Computed values

| compound | case | functional | remark | transition level above valence band of Si0.75Ge0.25 (0/-2) [eV] | transition level below conduction band of Si0.75Ge0.25 (0/-2) [eV] | transition level above valence band of amorphous SiO2 (0/-2) [eV] | transition level below conduction band of amorphous SiO2 (0/-2) [eV] |
|---|---|---|---|---|---|---|---|
| single germanium vacancy near the boundary between SiO₂ and (001) Si₀.₇₅Ge₀.₂₅ pseudomorphically strained to silicon | 2.1 Å deep in Si₀.₇₅Ge₀.₂₅ from interface 1, site coordinated by 1 Ge and 3 Si | HSE06 | one site in one model; the defect moves or rebonds away from this site; includes a wider rearrangement of the stack; this method missed its lab check | 0.79 | 0.13 | 4.53 | 2.95 |